{"compound": "HfZrTi2S8", "space_group": "P2", "method": "LDA", "remark": "doubtful: it includes the strain energy of another functional's geometry", "ΔH_mix relative to ZrTiS₄ (P21212) and HfTiS₄ (P21212) [meV per atom]": 0.108}